Within hybrid DFT (HSE06), PbZrO3 [Amm2] (+4.5% shear strain between [100] and [010]) is found to have a calculated band gap Eg of 3.62 eV.
O2Ti-B (-1% [100] uniaxial strain) was studied in hybrid DFT (HSE06), where its calculated band gap Eg equals 4.33 eV. Measurements on O2Ti (O2Ti (B), C2/m) find a band gap of 3.0 eV (n-type).
Ca2MgNi4Sn3 [P-4m2] was studied in LAK, where its calculated band gap Eg equals 0.00 eV.
PbSeTe2Zn2 [P3m1] was studied in hybrid DFT (HSE06), where its calculated band gap Eg equals 1.09 eV.
Ti4Ga3Al [Pmm2] (on the lattice of Zr4Ga3Al) was studied in optB86b-vdW, where its calculated band gap Eg equals 0.00 eV.
Within HISS, F6KP [R-3] (applied [0001]–[11-20] shear of +3.6%) (remark: doubtful: the cell may not be fully relaxed) is found to have a calculated band gap Eg of 11.41 eV.
Within HISS, DySiZn [P-6m2] is found to have a calculated band gap Eg of 0.00 eV.
Within hybrid DFT (HSE06), S6Se2Sn3W [Pm] is found to have a calculated band gap Eg of 0.00 eV.
Within hybrid DFT (HSE06), O2Se2Sr2Zr [I4/mmm] is found to have a calculated band gap Eg of 2.83 eV.
Within rVV10, Pt2S2Se4Ti [P3m1] (P = 1.5 GPa) is found to have a calculated band gap Eg of 0.00 eV.
Within DFT (PBEsol), Al6AsBi2Ti15 [Fmmm] is found to have a calculated band gap Eg of 0.00 eV.
Within optPBE-vdW, ordered Ga0.625Al0.375As [Amm2] is found to have a calculated band gap Eg of 0.94 eV.